DFT results

| compound | symmetry | case | functional | remark | result |
|---|---|---|---|---|---|
| Ba4In6O13 | Iba2 | (100) surface | DD-RSH-CAM, as a correction to r2SCAN+rVV10 | - | ionisation energy by DD-RSH-CAM 6.61 eV; electron affinity by DD-RSH-CAM 3.99 eV |
| NaSn(HPO4)F | P21/c | - | HSE06 | - | computed least direct gap 4.89 eV |
| SrCu2Si2(103) | I4/mmm | - | the study of adsorption in HSE06+D4 (starting from r2SCAN's structures) | - | adsorption energy of H by HSE06+D4 -0.60 eV; adsorption energy of CO by HSE06+D4 -1.03 eV; adsorption energy of H less that of CO by HSE06+D4 0.44 eV |
| MnPd5 | Cmmm | - | r2SCAN | the magnetic order is undecided | largest atomic moment 4.18 μB; magnetisation 0.72 T; size of the spin polarisation at Fermi level 27 %; lead of parallel spins over the best other order 3.3 meV per magnetic atom |
| Cd5SeS4(11-20) | R3m | - | r2SCAN+rVV10 | - | surface energy 0.55 J/m2 |
| Ti3AlN | Cmcm | - | r2SCAN | - | net moment 0.00 μB/atom |
| Ti2Cu | I4/mmm | v(Cu)⁰ center | r2SCAN | - | change of the net moment by a vacancy 0.00 μB |
| Ti2TcSi6 | C222 | (131) surface | r2SCAN | - | surface energy 1.72 J/m2 |